Relaxed structures from a DFT study of these cases:
- bulk wurtzite AlN; stress-free
- bulk bcc W; stress-free
- a shorted capacitor of wurtzite AlN (0001) between W(110) electrodes; 8 cation planes thick, bcc W strained to fit the film, abrupt single-domain model

They can include metastable forms, forms that only their symmetry keeps from distorting, and reference structures, such as a clean host or a free molecule. Many lattices were held, and may come from another functional. Learned potentials proposed many of the starting structures, and made any amorphous part.

A periodic stack of film and electrode (40 Al, 39 N and 30 W atoms), relaxed in r2SCAN+rVV10 with its third lattice vector free:
109
Lattice="0 5.3705 0 -7.7517 2.6853 0 4.0867 -0.9896 31.5412" pbc="T T T"
Al -4.61 2.61 -0.003
N -1.512 2.683 1.846
N -6.185 5.319 1.845
N -4.619 2.663 1.872
N -3.062 5.33 1.895
N 0.044 5.339 1.856
Al -1.516 0.877 2.439
Al -4.623 6.223 2.443
Al -6.17 3.547 2.47
Al -3.061 3.553 2.471
Al 0.035 3.551 2.456
N -1.513 0.867 4.338
N 0.035 3.549 4.346
N -4.624 6.231 4.339
N -6.169 3.547 4.353
N -3.067 3.541 4.357
Al -4.618 2.647 4.944
Al -1.514 2.651 4.945
Al -6.168 5.338 4.946
Al -3.067 5.339 4.933
Al 0.031 5.338 4.944
N -4.621 2.649 6.834
N -1.518 2.65 6.835
N -6.17 5.336 6.835
N -3.07 5.337 6.829
N 0.03 5.335 6.834
Al -1.52 0.86 7.43
Al -6.17 3.544 7.43
Al -3.07 3.545 7.427
Al 0.031 3.545 7.432
Al -4.62 6.231 7.431
N -1.522 0.859 9.32
N -6.172 3.543 9.319
N -3.073 3.543 9.319
N 0.028 3.543 9.321
N -4.623 6.23 9.322
Al -1.522 2.649 9.917
Al -4.623 2.65 9.919
Al -6.173 5.332 9.916
Al -3.073 5.333 9.912
Al 0.029 5.333 9.914
N -1.522 2.65 11.811
N -4.625 2.653 11.813
N -6.173 5.333 11.806
N -3.073 5.334 11.8
N 0.028 5.333 11.802
Al -1.523 0.854 12.395
Al 1.57 0.86 12.412
Al -3.072 3.549 12.405
Al 0.032 3.546 12.406
Al -4.621 6.228 12.395
N -1.523 0.851 14.284
N 1.561 0.863 14.305
N 0.039 3.547 14.295
N -3.07 3.554 14.301
N -4.618 6.234 14.287
Al -1.513 2.643 14.878
Al -4.63 2.66 14.884
Al 1.59 2.656 14.902
Al -3.071 5.344 14.895
Al 0.013 5.329 14.916
N -4.655 2.646 16.741
N -1.478 2.601 16.732
N 1.634 2.656 16.798
N -0.024 5.312 16.826
Al 1.547 0.871 17.436
Al 0.044 3.507 17.44
Al -4.532 6.239 17.441
Al -1.585 0.834 17.509
Al -3.057 3.18 17.576
W -3.026 1.331 19.879
W -0.393 4.916 19.933
W 2.222 0.367 20.035
W -0.448 2.238 19.989
W 2.169 3.066 19.96
W -2.984 4.042 20.022
W 0.883 1.309 22.185
W -4.28 2.202 22.22
W -1.697 3.095 22.185
W 0.875 3.995 22.192
W -4.287 4.909 22.205
W -1.691 5.792 22.203
W 2.172 0.42 24.437
W -0.406 2.211 24.449
W 2.169 3.104 24.44
W -0.41 4.896 24.421
W -2.99 6.689 24.448
W -2.991 4.002 24.453
W 0.881 1.307 26.661
W -4.277 2.185 26.692
W -1.695 3.131 26.674
W 0.893 3.998 26.677
W -4.29 4.877 26.686
W -1.705 5.818 26.688
W 2.209 0.29 28.895
W -0.426 2.323 28.896
W 2.104 3.017 28.897
W -3.014 4.035 28.863
W -0.42 5.01 28.918
W -2.969 6.666 28.868
N -2.086 2.511 30.785
N -3.591 5.282 30.829
N 0.997 2.582 30.877
N 2.541 -0.085 31.037
N -0.516 5.211 31.053
Al 2.568 1.696 31.481
Al -2.061 4.337 31.489
Al 1.022 4.355 31.537
Al -3.655 7.061 31.514
